crystal & case & theory & remark & single-mode anharmonic fundamental ν$_{01}$ [cm⁻¹] & anharmonic wavenumber of the first overtone [cm⁻¹] & anharmonically corrected fundamental band position after H-to-D exchange [cm⁻¹] & frequency ratio r = ω_H/ω$_D$ including anharmonicity & relative anharmonic shift from the harmonic wavenumber [%] \\
\hline
alpha-tin(II) oxide & F–H defect pair (F$_\text{O}$–H$_\text{i}$), charge +2, C1 symmetry, local vibrational mode: the highest of 3, mainly a stretch of O-H & r²SCAN & the neighbours' giving way would lower it by roughly 2% & 3073 & 5843 & 2294 & 1.339 & -8.1 \\